DFT results

At the r2SCAN level, Bi4MnRu [P2/m] shows a calculated density of 10.57 g/cm3, an average nearest-neighbour interatomic distance of 2.761 Å, a lattice parameter a of 6.246 Å, a unit cell dimension b of 3.506 Å, a c lattice constant of 7.115 Å and an angle β between the conventional lattice vectors a and c of 90.50 degrees.
According to PBEsol, a (100) film of YPd2Si2 (about 8 Å thick, with Pt for the outermost Pd) has a workfunction of 4.36 eV.
According to r2SCAN, Br4Cs2Yb [I4/mmm] has a C33 of 33.70 GPa, a C44 of 4.04 GPa, a Hill-averaged Poisson ratio of 0.302, a longitudinal sound velocity vl (polycrystalline) of 2.535 km/s, an isotropic aggregate VS of 1.351 km/s and a θD from elastic constants of 130.7 K.
According to r2SCAN+rVV10, Cl6CsInMn(11-20) surface [P312] (t_film = 6.5 Å) has an IP of 6.71 eV.
According to r2SCAN, Ge substituting for Sb in a sheet of ScSbSe3 (1 in 4) (remark: doubtful) has a workfunction of 5.89 eV.
According to r2SCAN, Ag_Mg (site 1 of 3) in CdMg3S8Zn4 [P3m1] (1 of 9 replaced) has a lattice parameter a of 3.909 Å, a c lattice constant of 25.90 Å, an average distance from the dopant site to its 4 nearest neighbors of 2.500 Å and a relative change in volume per atom of 0.088 %.
At the PBEsol level, Sc3Sn(111) surface [Pm-3m] (t_film = 5.1 Å) shows an electronic DOS in a window of about ±0.2 eV centered on the Fermi energy of 1.569 states/eV per atom.
According to LDA, the (100) surface of CaIr2GaSi [P4/nmm] (4.1 Å film) (remark: doubtful: it includes the strain energy of another functional's geometry) has a surface formation energy of 1.68 J m⁻².